DFT results

## indium zinc oxide (amorphous, 1 In per 3 Zn), Zn atom (with a share of the trapped electrons; neighbours O at 1.99, 2.04 and 2.05 Å; nearest metal Zn at 2.37 Å; 2.03 Å from the defect) at interstitial H (charge -1; as a hydroxyl; nearest metals Zn at 2.0 Å, Zn at 2.2 Å, Zn at 2.6 Å, In at 2.6 Å and Zn at 2.7 Å)
LAK on r2SCAN geometries results
remark: such values missed their lab check; a learned potential made the glass; it may ionize in a larger cell; metals trap two of the electrons, and in HSE06 such forms are almost never as stable as charge +1
⁶⁷Zn quadrupole coupling C_Q (eQV_zz/h): 18.2 MHz
η (EFG): 0.38

## Cl on O's site in amorphous InGaZnO4 of low density (5.53 g/cm³), at an O site originally bonded to Zn at 2.07 Å, In at 2.09 Å, In at 2.15 Å, Zn at 2.17 Å
DD-PBE0 results
remark: a learned potential made the glass; not checked against measurements; one site in one model
reaction energy for filling the oxygen vacancy with ½Cl2 (charge state 0 → +1, Fermi level at the CBM, negative if favorable): -1.15 eV
reaction energy for filling the oxygen vacancy with ½Cl2 (charge state +2 → +1, Fermi level at the CBM, negative if favorable): -2.36 eV

## silicon nitride wet-etch step in which H2O cleaves the Si-N bond of the model cluster Si(NH2)(OH)2-NH2 in aqueous solution, 3 further explicit waters, in pure water, an alternative to the lowest path found, associative path
r2SCAN-D4/SMD//B3LYP-D4 results
remark: this method missed its lab check; ωB97M-V's Si-N barriers are far below those from measured etch rates
free energy of activation ΔG_act (25 °C, max. rise from reactants or any prior minimum): 41.2 kJ/mol

## clean (100) surface of TiN, reaction [C6H3N3]H* + RuO4 → [C6H3N3]ORuO2(OH)* at a full inhibitor layer of benzotriazole (bound by benzotriazole → C6H4N3* + ½ H2; 5.0 per nm²), 1.78 nm² cell
r2SCAN+rVV10 results
remark: not checked against measurements; from a constrained structure, not a true saddle; the adsorbed precursor is ionized, so this holds only at about one per cell; the true top may be higher
activation barrier relative to the adsorbed state: 0.70 eV

## bare Mo(110) versus amorphous Si3N4 with 4.3 NH2 and 4.3 NH per nm², initial uptake of MoO2Cl2 after the inhibitor HCOOH (100 Pa; a layer with a one-molecule gap in each cell wherever it stays), precursor at 10 Pa
transition-state theory on r2SCAN+rVV10 (no better than guessing on published processes) results
remark: this method missed its lab check on sticking probabilities; first steps on ideal surfaces, not a film's selectivity; one patch of a glass that a learned potential made; the slab has a lower form; this approach missed its lab check on selectivity
log10 of the relative uptake rate on Mo(110) versus Si3N4 at 250 °C: 4.7

## Ta4N3 (I4/mmm, tetragonal), an ordered alloy
DFT (r2SCAN) results
lattice parameter a: 4.381 Å
c-axis lattice parameter: 8.578 Å

## gas-phase electron-impact dissociative ionization e + SnCl2Br → SnClBr⁺ + Cl + 2e
CCSD(T)//ωB97X-D3(BJ) results
remark: not checked against measurements
0 K thermochemical limit for the reaction: 11.57 eV

## intermediate in the aqueous cleavage of the Si-Si bond of Si(SiH3)2F-SiH3 (a cluster model of silicon) by HF, 3 further explicit waters, etchant at 1 mol/L, associative path; at this point: adduct
B3LYP-D4/C-PCM results
distance between the central Si and the leaving Si: 2.343 Å

## the gas-phase dissociation AlCl(NMe2) → Al(NMe2) + Cl
PBE0-D3(BJ)//ωB97X-D3(BJ) results
remark: not checked against measurements
bond dissociation energy at 0 K: 3.43 eV

## I overlayer of adatoms on Al-terminated Al3Ta(110), 1.4 nm² cell
r2SCAN+rVV10//rev-vdW-DF2 results
remark: not checked against measurements
average formation energy per adsorbate with respect to I2 gas, 0.7 adsorbates/nm²: -1.86 eV
average formation energy per adsorbate with respect to I2 gas, 1.4 adsorbates/nm²: -1.83 eV
average formation energy per adsorbate with respect to I2 gas, 2.9 adsorbates/nm²: -1.79 eV
average formation energy per adsorbate with respect to I2 gas, 4.3 adsorbates/nm²: -1.73 eV
average formation energy per adsorbate with respect to I2 gas, 5.0 adsorbates/nm²: -1.64 eV
average formation energy per adsorbate with respect to I2 gas, 5.7 adsorbates/nm²: -1.57 eV

## an O vacancy with added H near the interface of amorphous Al2O3 on amorphous InGaZnO4, 5.1 Å into the amorphous Al2O3 from interface 2
hybrid DFT (HSE06) results
remark: one site in one model; includes a wider rearrangement of the stack; a lower structure may be missing; the passivant doesn't stay bonded at the defect; not checked against measurements
E_bind of H (isolated-atom reference, positive = stable against loss of the atom), same charge +2 with and without the atom: -0.38 eV

## α-quartz SiO2 (P3221), F on O's site next to P on Si's site, charge +1, spin 1/2, about C1 symmetry, nucleus: O with 2 Si at 1.61 to 1.62 Å, 3.32 Å from the atom with the most spin
PBEsol on HSE06 geometries results
remark: this charge is never the stable one
¹⁷O isotropic hyperfine coupling constant: -3.01 MHz
¹⁷O anisotropic HFCC A_aniso (A∥ = A_iso + 2A_aniso): -1.14 MHz
nuclear quadrupole coupling constant of ¹⁷O: -5.05 MHz
net spin within the atom's Voronoi cell: 0.011 electrons

## free-standing HfO2 slab (parent phase: tetragonal P42/nmc, orientation: (100), cation layers: 8), indexed on a 3.6 × 3.6 × 5.2 Å cell, with 3 × (O replaced by 2 F) on each face per 37 Å² cell
r2SCAN+rVV10 results
remark: not checked against measurements; it may have no barrier to the lower form; only metastable
surface stress σs parallel to the 5.16 Å side of the cell (+ tensile, − compressive): 2.23 N/m
surface stress component perpendicular to the 5.16 Å axis (positive in tension): -0.69 N/m
shear surface stress abs(f12) (axis 1 along the 5.16 Å lattice vector): 0.45 N/m

## the first intermediate in the aqueous cleavage of the Ge-Cl bond of Ge(OH)3-Cl by HF, 3 further explicit waters, etchant at 1 mol/L, associative path; at this point: adduct
B3LYP-D4/C-PCM results
distance between the central Ge and the leaving Cl: 2.379 Å
germanium–fluorine distance in the new bond: 1.842 Å
angle subtended at the central atom by the added group and the leaving group: 179 °

## reaction H2O + Ge(OH)(GeH3)2(SiH3) → GeH4 + Ge(OH)2(GeH3)(SiH3) in aqueous solution, undissociated molecules at 1 mol/L in pure water, no explicit solvent
LC-ωPBE-D3(BJ)/SMD//B3LYP-D4 results
remark: checked against only a few measurements
reaction free energy at 25 °C: -6.5 kJ/mol

## amorphous In-Ga-Zn oxide (In:Ga:Zn = 1:2:1), In atom (neighbours O at 2.06, 2.12, 2.15, 2.20 and 2.23 Å; nearest metal Ga at 2.99 Å; 4.3 Å from the defect) at an O vacancy (charge +1; the missing O was bonded to 2 In, 1 Ga and 1 Zn; nearest metals Zn at 2.1 Å, In at 2.2 Å, In at 2.3 Å, Ga at 2.5 Å and In at 3.3 Å)
DFT (r2SCAN) results
remark: not checked against measurements; a learned potential made the glass; this method's Ga and In couplings were 30 to 70% too small in two measured radicals; the isotropic part lacks core polarization; this form is never the stable one in HSE06
A_iso(¹¹⁵In): 174 MHz
¹¹⁵In hyperfine interaction along the principal axis of weakest coupling: 172 MHz
second-strongest principal hyperfine coupling to the indium-115 nucleus: 173 MHz
principal hyperfine parameter Aii of ¹¹⁵In (largest in magnitude): 178 MHz

## 3.12 cat.% Al + 3.12 cat.% Y co-doped tetragonal Hf0.5Zr0.5O2 (P42/nmc) with compensating O vacancies on 1.56% of O sites, stress-free, one quasi-random Hf15Zr15AlYO63 cell
r2SCAN+rVV10 results
mean Bader charge on Al atoms: 2.59 e
mean Bader charge on Hf atoms: 2.73 e
mean Bader charge on Zr atoms: 2.69 e
mean Bader charge on Y atoms: 2.26 e
mean Bader charge on O atoms: -1.37 e

## amorphous In-Zn oxide (In:Zn = 1:1), O atom (neighbours In at 1.97 Å (which has 5 O), In at 2.08 Å (6 O), In at 2.12 Å (6 O); 3.8 Å from the defect) at an O vacancy (charge +2; the missing O was bonded to 3 In and 1 Zn; nearest metals In at 2.1 Å, Zn at 2.5 Å, In at 2.6 Å, In at 2.6 Å and In at 3.5 Å)
DFT (r2SCAN) results
remark: not checked against measurements; a learned potential made the glass; includes a lasting rearrangement of the glass; without the cell's charged background, about 0.2 eV higher per unit of positive charge; with the core hole its sign may differ
ΔEB(O 1s, initial state) with respect to the pristine-film O average: -0.41 eV
initial-state O 1s core-level binding energy shift relative to the same atom in the defect-free structure: -0.55 eV

## indium gallium oxide (amorphous, 3 In per 1 Ga), In atom (with a share of the trapped electrons; neighbours O at 2.08, 2.22, 2.26 and 2.29 Å; nearest metal In at 2.88 Å; 1.91 Å from the defect) at an O vacancy (charge 0; the missing O was bonded to 3 In and 1 Ga; nearest metals In at 1.9 Å, In at 2.2 Å, In at 2.5 Å, Ga at 3.1 Å and Ga at 3.5 Å)
DFT (r2SCAN) results
remark: a learned potential made the glass; it may ionize in a larger cell; includes a lasting rearrangement of the glass
additional s electron count in the atom's sphere compared with its defect-free value: 0.09

## amorphous Al2O3 with 7.2 OH per 100 Å² of surface, reaction C6H5S* + H2 → PhSH + H* at a full inhibitor layer of benzenethiol (bound by PhSH + OH* → C6H5S* + H2O; 2.7 per nm²), 1.11 nm² cell
r2SCAN+rVV10 results
remark: this method missed its lab check on layers' densities and losses; a higher saddle may lie on the way; one patch of a glass that a learned potential made; the reference surface relaxed to a lower form; the slab has a lower form
ΔETS (vs. separated reactants): 1.22 eV

## rutile-type TiO2 with 2 substitutional Sc on the Ti sublattice and 2 interstitial H per 8-formula-unit cell, lowest arrangement found, stress-free, space group P1, the ideal rutile cell's axes a ≤ b, single domain at 0 K and fixed strain
DFT (LDA) results
remark: the same calculation in r2SCAN+rVV10 missed its lab check; undoped rutile TiO2 comes out much too soft
c-axis large-signal dielectric constant κ for a ±1 MV/cm field swing: 46.4
polarization change ΔP from 0 to 1 MV/cm along the stiffer of the ±c directions: 3.99 μC/cm2
electrostatic energy density stored under a c-axis field of 1 MV/cm in the stiffer sense: 1.98 J/cm³
field-induced polarisation along c at 1 MV/cm, softer sense: 4.05 μC/cm2
energy stored per unit volume at 1 MV/cm with the field along c in the more easily polarised sense: 2.03 J/cm³

## amorphous WO3 slab with a surface OH density of 4.1 per nm², modeling the native oxide on tungsten, reaction O-[C5H13O2Si]* + Ru(EtCp)2 → O-Ru(EtCp)* + [C5H13O2Si]EtCp (Ru(EtCp)2 = bis(ethylcyclopentadienyl)ruthenium) at a full inhibitor layer of trimethoxy(propyl)silane (bound by Si(nPr)(OMe)3 + H* → SiC5H13O2* + CH4O; 2.0 per nm²), less one molecule per cell,, 1.46 nm² cell, gas at 10 Pa
transition-state theory on optB88-vdW//r2SCAN+rVV10 results
remark: not checked against measurements; from a constrained structure, not a true saddle; one patch of a glass that a learned potential made; with estimated vibrations
decadic logarithm of the rate coefficient in s⁻¹ for reaction out of the adsorbed state at 250 °C: -38.1

## bare Ru(0001), reaction iPrOH → C3H7O* + H* (by C-H scission; iPrOH = isopropanol), 1.01 nm² cell, gas at 10 Pa
transition-state theory on optB88-vdW//r2SCAN+rVV10 results
remark: r2SCAN+rVV10 missed its lab check on sticking probabilities
kB T² d ln k/dT for the reaction from the adsorbed state at 250 °C: 0.61 eV
decadic logarithm of the rate coefficient in s⁻¹ for reaction out of the adsorbed state at 250 °C: 6.2
log10(k_−1/s⁻¹) for the reverse step at 250 °C: 5.5
log10 of the reactive sticking coefficient at 250 °C: -2.1

## gas-phase reaction HfF4(NHMe2) → HfF4 + HNMe2
PBE0-D3(BJ) results
length of the Hf-N bond to the dissociating ligand before dissociation: 2.413 Å
total WMBO to the leaving ligand: 0.31
compliance-based force constant of the bond that breaks: 91 N/m
net charge on the dissociating ligand in the undissociated reactant from Bader analysis: 0.10 e
De to unrelaxed fragments: 146 kJ/mol